Simulation summary

Crystal & Case & Method & Remark & Result \\
\hline
reaction Mo((CH3)3CN)2(N(CH3)2)2* → Mo((CH3)3CN)(N(CH3)2)2* + (CH3)3CN* on Si-terminated Mo3Si(110) & - & rev-vdW-DF2 & the barrier may be far too high, as the path may not begin at the reactant's lowest pose & length of the breaking Mo-N bond in the transition state 2.79 Å; TS imaginary mode frequency with a frozen slab (absolute value) 85 1/cm; q$_{Bader}$(ads) at the TS -1.84 e; ZPE difference between transition state and initial state -0.02 eV \\
w-ZnO with 4.17% Se on the anion sublattice & unstrained single-domain Zn$_{48}$O$_{46}$Se$_{2}$ supercell & r2SCAN & the same calculation in r2SCAN+rVV10 missed its lab check & 33 component of the piezoelectric strain tensor d 11.1 pm/V; 31 component of the piezoelectric strain tensor d -5.5 pm/V; 15 component of the piezoelectric strain tensor d -12.7 pm/V; substrate-clamped piezoelectric response d33,f along c 5.67 pm/V \\